According to HSE06 ΔSCF on r2SCAN+rVV10 geometries, a C atom (in CH3; bonded to 3 H, and to Si of the surface) of reacted AlMe2Cl (split into CH3AlCl (on O) and CH3 (on Si)) on dried non-crystalline SiO2 with strained, surface-exposed Si and free OH at an areal density of 1.4 nm⁻² (θ = 0.69 nm⁻²) (remark: not checked against measurements; one small patch, and a learned potential made the glass; the surface is metastable, as it has a lower form; other products may be lower) has a core-level C 1s binding-energy shift (relative to C bonded to 3 H and Al in gaseous AlMe2Cl) of 0.63 eV.